Simulation summary

We ran r2SCAN+rVV10 on Mn_6 on clean TaC(100) (lowest form found, unreacted with the surface) (remark: this method missed its lab check) and found that its average adatom–adatom binding energy per atom of the cluster, isolated-adatom reference (positive = attractive) is 0.82 eV, its detachment energy of one atom to an isolated adatom is 1.08 eV, its E_b = (E_slab + n E_atom − E_cluster/slab)/n is 3.01 eV, its E_frag (4 + 2 atoms, fragments adsorbed) is 0.99 eV and its E_frag (3 + 3 atoms, fragments adsorbed) is 1.41 eV.

When Al_3/β-Si3N4(10-10), NH2 density 4.5 nm⁻², NH density 4.5 nm⁻² (lowest form found, unreacted with the surface) is calculated with r2SCAN+rVV10 (remark: this method missed its lab check; may include a change of the surface itself; the flat form isn't level), the average adatom–adatom binding energy per atom of the cluster, isolated-adatom reference (positive = attractive) is 0.97 eV.